Computed values

At the PET-OMAD-S (machine-learned potential) level, Ti2RuCu intermetallic in P4/mmm shows a bulk modulus of 160 GPa.